First-principles data

- GaNiGe (P4/nmm, no. 129): r²SCAN resistivity from phonons at 300 K (in the basal plane) 16.34 μΩ cm, resistivity from phonons at 300 K (along c) 23.74 μΩ cm, electron-phonon coupling constant λ 0.433, electrons' mean free path at 300 K 6.856 nm
- ordered In0.75Ga0.25As0.25P0.75 (R3m, no. 160): r²SCAN energy of formation -0.37 eV/atom